Simulation summary

formula	symmetry	case	theory	shortest B-N distance [Å]	shortest B-Al distance [Å]	distance of B from the nearest ideal Al site [Å]
tetragonal TiAlN2	I4_1/amd, No. 141	interstitial boron (B_i), most favorable position, B surrounded by 3 N and 1 Al atoms	r²SCAN	1.53	1.92	1.31